PBEsol (partly with r2SCAN force constants) + T-matrix and Boltzmann transport gives a Hf_C center in 4H-SiC (4H polytype, C(h) site, neutral, Hf relaxed off-site into an interstitial-vacancy-like configuration, defect concentration 1×10²⁰ cm⁻³, directionally averaged) (remark: the same calculation in r2SCAN missed its lab check; from a small supercell, whose images affect the defect strongly; rough, as it relaxed to another structure than r2SCAN's; that move may be an artifact of one k-point; rough, as its distortion may be an artifact of one k-point) a lattice thermal conductivity κL at 300 K in the mass-only approximation for defect scattering of 128 W/(m K) and a κ_lat at 300 K with the defect modeled as a pure force-constant perturbation of 131 W/(m K).